Within PBEsol, Cl2 Cr1 F4 La1 in I4/mmm is found to have a net spin moment of 0.38 μB/atom.
Br6 Cr1 Cs2 in Fm-3m (+3% strain along the [110] axis, no transverse cell relaxation) was studied in HSE06, where its maximum atom-resolved spin moment equals 3.051 Bohr magnetons.